DFT results

With PET-OMat-S (machine-learned potential), we obtain for orthorhombic Bi1 Cu1 Rb2 in Cmcm a lowest zone-center optical phonon frequency (negative if imaginary) of 22.40 cm^-1.